First-principles data

When neutral antisite C on the Ge sublattice (site 1 of 5) in SnSi$_5$Ge$_5$C [Pm, monoclinic] (24 atoms per supercell) is calculated with PBEsol, the mean outward relaxation of the nearest neighbours around the defect is -0.277 Å and the maximum atomic displacement in the host lattice is 0.436 Å.
We ran PBEsol on neutral antisite Ga on the Cu sublattice in stannite CuZn$_2$GaSe$_4$ (32 atoms per supercell) and found that its mean outward relaxation of the nearest neighbours around the defect is 0.208 Å and its maximum atomic displacement in the host lattice is 0.212 Å.
When a neutral Nb vacancy in HfTi2NbN4 [Pmm2] (32-atom cell) is calculated with PBE, the mean outward relaxation of the nearest neighbours around the defect is 0.016 Å and the maximum atomic displacement in the host lattice is 0.100 Å.
When a neutral vacant N site (site 2 of 2) in Hf$_4$CN$_2$ [Cmme, orthorhombic] (28 atoms per supercell) is calculated with PBEsol, the mean outward relaxation of the nearest neighbours around the defect is 0.050 Å and the maximum atomic displacement in the host lattice is 0.086 Å.
We ran PBEsol on a neutral vacant O site (next to 2 Hf and 1 Zr) in Hf$_2$ZrTiO$_8$ [Pm, monoclinic] (24 atoms per supercell) and found that its mean outward relaxation of the nearest neighbours around the defect is 0.002 Å and its maximum atomic displacement in the host lattice is 0.090 Å.
When a neutral Ta vacancy in TaFeSb [I-4m2] (under -0.5% of biaxial strain in the (001) plane (on the ordered crystal's own axes), 24-atom cell) is calculated with PBEsol, the mean outward relaxation of the nearest neighbours around the defect is 0.025 Å and the maximum atomic displacement in the host lattice is 0.026 Å.
We ran PBEsol on a neutral vacant W site in TiWN [P3m1, trigonal] (27 atoms per supercell) and found that its mean outward relaxation of the nearest neighbours around the defect is 0.028 Å and its maximum atomic displacement in the host lattice is 0.064 Å.
When a neutral vacant As site in LiBeAs [P4/nmm, tetragonal] (48 atoms per supercell) is calculated with PBE, the mean outward relaxation of the nearest neighbours around the defect is -0.089 Å and the maximum atomic displacement in the host lattice is 0.179 Å.
We ran r²SCAN on a neutral Al vacancy in NiAs-type AlAs [P63/mmc] (72-atom cell) and found that its mean outward relaxation of the nearest neighbours around the defect is 0.044 Å and its maximum atomic displacement in the host lattice is 0.259 Å.
We ran PBEsol on a neutral vacant Ta site in TaRu$_3$ [Pm$\bar{3}$m, cubic] (32 atoms per supercell) and found that its mean outward relaxation of the nearest neighbours around the defect is -0.102 Å and its maximum atomic displacement in the host lattice is 0.102 Å.
When a neutral Co-on-Cu antisite in CoNiCu [P3m1] (27-atom cell) is calculated with LDA, the mean outward relaxation of the nearest neighbours around the defect is -0.015 Å and the maximum atomic displacement in the host lattice is 0.034 Å.
When a neutral vacant N site (site 1 of 2) in HfTiN$_2$Cl$_2$ [Pmm2, orthorhombic] (24 atoms per supercell) is calculated with PBE+D3(BJ), the mean outward relaxation of the nearest neighbours around the defect is 0.081 Å and the maximum atomic displacement in the host lattice is 0.164 Å.